First-principles data

Compound  Symmetry  System  Theory  Remark  Result
InGaZnO<sub>4</sub> in the amorphous phase  -  O atom (neighbours Ga at 1.81 Å (which has 4 O), Ga at 1.82 Å (4 O), Zn at 1.96 Å (4 O)), defect-free, quenched sample 3, 1 eV broadening, energy scale calibrated to ZnO's measured peak  LAK with a full core hole on r2SCAN geometries  such values missed their lab check; a learned potential made the glass  onset energy of the oxygen K-edge NEXAFS spectrum at the 0.25 Mb level 532.85 eV; center of mass of the O K-edge XAS spectrum between 528 and 548 eV 538.91 eV; O K-edge XAS peak position (1st of 2 peaks) 536.0 eV; O K-edge NEXAFS peak energy (2nd peak out of 2) 538.1 eV
(110) surface of molybdenum with a 2×1 superstructure of oxygen in threefold hollows at half-monolayer coverage  -  C atom (in C8H8O2Ru; bonded to O and Ru, and to 3 Mo of the surface) of reacted tricarbonyl(1,3-cyclohexadiene)ruthenium (split into C8H8O2Ru (on Mo and O) and CO (on Mo)), coverage 0.89 per nm²  RPBE ΔSCF on r2SCAN+rVV10 geometries  its lab check passed, but had no case like this; other products may be lower  C 1s core-level binding energy (CLBE, Fermi-level reference, aligned to one measured peak) 285.25 eV
polar o-phase of HfO<sub>2</sub> (Pca2₁)  -  (001) film at +1% biaxial strain, uniform polarization reversal with oxygen crossing the cation planes, through Pbcm  r2SCAN+rVV10  not checked against measurements  switching barrier E<sub>b</sub> 169.6 meV per formula unit; spontaneous polarization P<sub>s</sub> (half the switched charge along c) 69.2 μC cm⁻²
CO<sub>2</sub>/hydroxylated m-ZrO<sub>2</sub>(-111), bridging OH density 4.5 nm⁻²  -  coverage 0.75 per nm², intact  r2SCAN+rVV10  a bond of the surface opens  shortest C_ads–Zr_surf bond distance 2.66 Å; shortest O_ads–Zr_surf bond distance 2.28 Å; shortest C_ads–O_surf bond distance 1.36 Å; largest C-O bond length change upon adsorption 0.111 Å
gaseous AlCl2(NEtMe)  -  name: dichloro(ethylmethylamido)aluminium  ωB97X-D3(BJ)  -  charge on the Al atom from Hirshfeld population analysis (HPA) 0.55 e; Hirshfeld atomic charge of each Cl -0.20 e; Hirshfeld fragment charge q(NEtMe) -0.14 e
elementary step star-C4(ads) → CCC(ads) + C(ads) on Rh(211)  -  star-C4: three bare carbon atoms around a fourth  harmonic transition-state theory on rev-vdW-DF2  this method missed its lab check on barriers  log10 of the forward rate coefficient in s⁻¹ at 200 °C 9.2; log10 of the forward rate coefficient in s⁻¹ at 300 °C 9.9; log10 of the forward rate coefficient in s⁻¹ at 400 °C 10.4; log10 of the reverse rate coefficient in s⁻¹ per surface site at 300 °C, for unit coverages of the reacting species -1.2
non-crystalline Al<sub>2</sub>O<sub>3</sub> with 7.2 surface OH groups per square nanometer  -  reaction O-H* + Ta(NMe2)5 → O-Ta(NMe2)4* + HNMe2 (Ta(NMe2)5 = pentakis(dimethylamido)tantalum), 1.11 nm² cell  HSE06-D3(BJ)//r2SCAN+rVV10  not checked against measurements; one patch of a glass that a learned potential made; other bonds change too; the slab has a lower form  ΔE, separated reactants → adsorbed products -2.40 eV; ΔE<sub>rxn</sub> (separated reactants → separated products) -1.57 eV; byproduct desorption energy, E<sub>des</sub> 0.83 eV
Br in place of one Si atom 3.0 Å below the Co/Si-terminated CoSi(100) surface  -  -  BEEF-vdW on rescaled rev-vdW-DF2 geometries  the same calculation in rev-vdW-DF2 missed its lab check on pure metals  impurity segregation energy, E(this site) − E(same site type 4.4 Å deep) -0.32 eV
amorphous In-Ga-Zn-O (In:Ga:Zn = 1:4:1)  -  In atom (neighbours O at 2.11, 2.11, 2.13, 2.16, 2.30 and 2.33 Å; nearest metal Ga at 3.03 Å; 3.62 Å from the defect) at an O vacancy (charge +1; the missing O was bonded to 2 Ga and 1 Zn; nearest metals Zn at 1.8 Å, Ga at 1.8 Å, Ga at 2.3 Å, Zn at 3.5 Å and In at 3.6 Å)  r2SCAN meta-GGA  not checked against measurements; a learned potential made the glass; this method's Ga and In couplings were 30 to 70% too small in two measured radicals; the isotropic part lacks core polarization; this form is never the stable one in HSE06  ¹¹⁵In hyperfine tensor average (A<sub>xx</sub> + A<sub>yy</sub> + A<sub>zz</sub>)/3 44.3 MHz; principal ¹¹⁵In hyperfine coupling constant of least magnitude 43.6 MHz; middle eigenvalue of the In-115 hyperfine matrix (ordered by magnitude) 43.6 MHz; ¹¹⁵In hyperfine coupling tensor principal component (largest in magnitude) 45.5 MHz
reaction Ru(EtCp)(dmpd)* → Ru(cyclo[C(CH2CH2)CHCHCHCH])(dmpd)* + H* on Ru(10-11)  -  dmpd: 2,4-dimethylpentadienyl  RPBE//rev-vdW-DF2  the reactant is unbound in this method, so this means little  energy barrier for the surface reaction from the adsorbed initial state 1.29 eV
fluorinated ZnO(0001) (wurtzite, starting from 5.6 bridging F/nm², 5.5 O/nm² removed, 2 F added per removed O)  -  reaction O(surface) + 2 HF(g) → 2 F(surface) + H2O(g), 1.08 nm² cell  rev-vdW-DF2//r2SCAN+rVV10  not checked against measurements; the polar slab has an unscreened field  mean energy change of the reaction on going from zero to this coverage -1.46 eV; incremental reaction energy, averaged from 3.7 per nm² up to this coverage -1.46 eV
cubic carborundum  F-43m, No. 216  in tension along [100], other stresses relaxed  r2SCAN meta-GGA  -  relative change in volume ΔV/V<sub>0</sub> under 30% tensile strain 26.0 %; relative change in volume ΔV/V<sub>0</sub> under 32.5% tensile strain 29.2 %; relative change in volume ΔV/V<sub>0</sub> under 35% tensile strain 31.7 %; relative change in volume ΔV/V<sub>0</sub> under 37.5% tensile strain 34.7 %; relative change in volume ΔV/V<sub>0</sub> under 40% tensile strain 36.1 %
MIM capacitor stack with an amorphous HfO<sub>2</sub> dielectric and W(110) electrodes  -  interface 1  LAK  one small model of the interface; the same calculation in HSE06 failed its lab check  metal/oxide electron barrier height 1.29 eV
neutral Mn atom interacting with a neutral Cs atom in vacuum  -  lowest electronic state found  scalar-relativistic r2SCAN  -  highest occupied orbital eigenvalue ε<sub>H</sub> at 2.2 Å -2.85 eV; highest occupied orbital eigenvalue ε<sub>H</sub> at 2.4 Å -2.62 eV; highest occupied orbital eigenvalue ε<sub>H</sub> at 2.6 Å -2.29 eV; highest occupied orbital eigenvalue ε<sub>H</sub> at 2.8 Å -2.02 eV; highest occupied orbital eigenvalue ε<sub>H</sub> at 3 Å -1.82 eV; highest occupied orbital eigenvalue ε<sub>H</sub> at 3.25 Å -1.65 eV
bare ruthenium(0001) versus amorphous SiO<sub>2</sub>, OH coverage 4.1 nm⁻²  -  initial uptake of bis(acetylacetonato)dicarbonylruthenium after the inhibitor aniline (100 Pa; a full layer wherever it stays), precursor at 10 Pa  transition-state theory on rev-vdW-DF2//r2SCAN+rVV10 (no better than guessing on published processes)  this method missed its lab check on sticking probabilities; first steps on ideal surfaces, not a film's selectivity; one patch of a glass that a learned potential made; the slab has a lower form; this approach missed its lab check on selectivity; uptake on Ru(0001) may be too high; uptake on SiO2 is rough  log10 of the uptake selectivity for Ru(0001) over SiO<sub>2</sub> (ratio of rates) at 250 °C 11.3
Cp adsorbed on Si-terminated C54-TiSi2(111)  -  -  rev-vdW-DF2  the surface itself rearranges  smallest bond length between C of the adsorbate and Ti of the surface 2.35 Å; longest C–C bond in the adsorbed species 1.43 Å
gas-phase reaction GaCp3 → GaCp2 + Cp  -  -  ωB97M-V//PBE0-D3(BJ)  not checked against measurements; a species has a lower, rearranged form  bond-breaking enthalpy at 298 K 246.7 kJ mol⁻¹; reaction Gibbs free energy at 298 K and 1 bar 182 kJ mol⁻¹; reaction Gibbs free energy at 500 K and 1 bar 137 kJ mol⁻¹; reaction Gibbs free energy at 700 K and 1 bar 93 kJ mol⁻¹
monoclinic Al3 N4 Y1  Cm, No. 8  nickel at the yttrium position, an ordered alloy  HSE06 hybrid DFT  a charge may not be stable; the carriers may be the host's own; this method missed its lab check  maximum stable charge state 4 e
gas-phase ion-pair formation e⁻ + AlH(nBu) → AlH⁻ + nBu⁺ (rearranged) + e⁻  -  -  CCSD(T)//ωB97X-D3(BJ)  not checked against measurements  0 K thermochemical threshold energy 8.66 eV
elemental silicon-I  -  substitutional iridium impurity, in its lowest form at each charge  HSE06 hybrid DFT  -  Ω<sub>rel</sub> at q = 0 -3.0 Å³; slope of the defect formation energy versus biaxial strain in the (001) plane (tensile positive) for charge state 0 23 meV/%; minimum ∂E<sub>form</sub>/∂ε over orientations, uniaxial tension along [110] with lateral relaxation, charge state 0 -16 meV/%; strain sensitivity of the defect formation energy under [110] uniaxial tensile stress, signed maximum over orientations (q = 0) 38 meV/%
cubic lanthanum sesquioxide  -  silicon at the lanthanum position, on the 24d site with 6 O neighbours at a mean 2.45 Å  HSE06 hybrid DFT  this charge state isn't settled  nearest-neighbor Si-O distance (charge state +1) 1.67 Å; magnitude of the Si displacement from its lattice site for defect charge +1 0.38 Å; nearest-neighbor Si-O distance (charge state -1) 1.75 Å; magnitude of the Si displacement from its lattice site for defect charge -1 0.75 Å
joint attack of aqueous HF and H<sub>3</sub>O⁺ on cluster-modeled low-k organosilicate (Si(CH<sub>3</sub>)(OH)<sub>2</sub>-OSiH<sub>3</sub>) with Si-O bond rupture  -  3 further explicit waters, etchant at 1 mol/L, its parts already together, associative path  LC-ωPBE-D3(BJ)/SMD//B3LYP-D4  this method missed its lab check  Gibbs free energy of the reactant complex relative to the separated reactants at 25 °C 27.7 kJ mol⁻¹; ΔG‡(TS1) relative to separated reactants (Si–F formation + 3 H transfers, 25 °C) 65.9 kJ mol⁻¹; relative Gibbs energy of intermediate 1 (adduct, 25 °C, separated reactants = 0) 29.4 kJ mol⁻¹; ΔG of TS2 vs. separated reactants (H transfer, 25 °C) 51.2 kJ mol⁻¹; Gibbs free energy change from the separated reactants to the second intermediate, an adduct, at 25 °C 52.0 kJ mol⁻¹; ΔG of the product complex vs. separated reactants (25 °C) 11.0 kJ mol⁻¹
P4mm PbTiO<sub>3</sub>(001) slab between two RuO<sub>2</sub>-terminated SrRuO<sub>3</sub>(001) electrodes held at the same potential  -  17 cation planes thick, ending in PbO, cubic perovskite SrRuO3 strained to fit the film, abrupt single-domain model, with Sr in place of all the outermost cations at its top interface, polarized away from the top interface, at the interface that the polarization points away from  r2SCAN+rVV10  not checked against measurements  film–electrode spacing, measured from the outermost cations to the first electrode plane 2.19 Å; Δz<sub>buckling</sub> (first electrode layer) 0.09 Å; areal Bader charge density of the nearer half of the electrode -0.66 e/nm²; average net Bader charge of the outermost O in the film -1.15 e; maximum protrusion of film oxygen beyond the film's outermost cations 0.21 Å
pristine Co(0001)  -  Mo atom (in Cl3Mo; bonded to 3 Cl, and to 2 Co of the surface) of the adsorbed product of the step MoCl4* → MoCl3* + Cl* (earlier: MoCl5 dissociates at its bond to Cl), coverage 1.19 per nm²  r2SCAN ΔSCF on r2SCAN+rVV10 geometries  its lab check passed, but had no case like this; its calibration, in a metal, may not carry over; the product may have lower forms; about the mean of a spin-split line; less sure for a transition metal in a compound  Mo 3d5/2 core-level binding energy (CLBE, Fermi-level reference, aligned to one measured peak) 228.30 eV
CH<sub>3</sub>CH<sub>2</sub>CH<sub>2</sub>CH<sub>3</sub>* → CH<sub>3</sub>CH<sub>2</sub>CH<sub>2</sub>CH<sub>2</sub>* + H* on Al/Ir-terminated IrAl(110)  -  -  rev-vdW-DF2  -  C-H separation at the saddle point for the dissociating bond 1.53 Å; magnitude of the imaginary frequency at the transition state in the rigid-slab approximation 759 cm⁻¹; Q<sub>ads</sub>^TS (Bader, net) -0.04 e; ZPE correction to E<sub>a</sub>,fwd -0.11 eV
amorphous In-Ga-Zn-O (In:Ga:Zn = 2:2:1)  -  O atom (bonded to 1 In and 2 Ga; 3.87 Å from the defect) at interstitial H (charge -1; as H on metal; nearest metals Ga at 1.7 Å, Zn at 1.8 Å, Zn at 2.7 Å, Ga at 3.0 Å and Ga at 3.1 Å)  r2SCAN meta-GGA  not checked against measurements; a learned potential made the glass; usually not the lowest form at this charge; without the cell's charged background, about 0.2 eV higher per unit of positive charge; with the core hole its sign may differ  initial-state ΔBE(O 1s) vs. the O mean in the defect-free film 0.04 eV; initial-state O 1s core-level shift (CLS) from the same atom's binding energy in the pristine structure -0.05 eV
parallel bilayer of PtS2 on HfS2 midway between AbC AbC and AbC BcA stacking  -  sites lettered from the bottom, anions in capitals, strained to a common lattice  HSE06-D3(BJ) on r2SCAN+rVV10 geometries  not checked against measurements  dipole potential step (upper vacuum relative to lower vacuum) -33.4 mV
neutral Nb atom interacting with a neutral Sn atom in vacuum  -  lowest electronic state found, spin-unrestricted  scalar-relativistic MP2  unlike r2SCAN's  2M_S at R = 1.3 Å 1; 2M_S at R = 2 Å 1; 2M_S at R = 2.2 Å 1; 2M_S at R = 2.4 Å 1
rhombohedral indium triphosphide  R-3m, No. 166  r2SCAN structure  LAK + Boltzmann transport with a constant mean free path  the same calculation in r2SCAN missed its lab check; its Fermi surface is small, so slight doping could change this greatly; the mean Hall coefficient's sign depends on the scattering that is assumed  normal Hall coefficient at 295 K (low field along a, negative for n-type conduction) 18.6 ×10⁻¹⁰ m³/C; low-field ordinary Hall coefficient R<sub>H</sub> at 295 K for B ∥ c -8.07 ×10⁻¹⁰ m³/C; ordinary R<sub>H</sub> at 295 K (low-field limit, directional average, negative if electron-like) 9.71 ×10⁻¹⁰ m³/C
GeH<sub>2</sub>(PH<sub>3</sub>) → GeH(PH<sub>3</sub>) + H (gas phase)  -  -  PBE0-D3(BJ)//ωB97X-D3(BJ)  not checked against measurements  energy required to break the bond at T = 0 K 2.81 eV
Si<sub>4</sub>O<sub>5</sub>N<sub>2</sub> glass  -  one CO molecule, at one cell's lowest site, centred 3.12 Å from the nearest atom of the undisturbed glass, closest contact O to O 2.99 Å  PBE0-D3(BJ) on r2SCAN+rVV10 geometries  not checked against measurements; a learned potential made the glass; for the intact gas, which may also react with the glass  insertion energy (from the gas phase, negative when bound) -0.33 eV
gas-phase ion-pair formation e⁻ + IrCp(NMe3) → Ir(NMe3)⁺ (rearranged) + Cp⁻ + e⁻  -  -  r2SCAN-D4//ωB97X-D3(BJ)  not checked against measurements  0 K thermochemical threshold energy 7.47 eV